formula; system; method; isotropic ¹³C hyperfine coupling constant [MHz]; axial component b of the carbon-13 hyperfine tensor (A∥ = a + 2b) [MHz]; spin-up minus spin-down electron count in the atom's Voronoi cell [electrons]
4H-SiC; V_Si–F_i center, 4H polytype, charge -2, spin 1/2, on the quasi-cubic site of Si, about Cs symmetry, nucleus: C with 4 Si at 1.86 to 1.90 Å, 2.86 Å from the atom with the most spin, mean of 2 alike; DD-PBE0 on HSE06 geometries; 15.0; 3.95; 0.035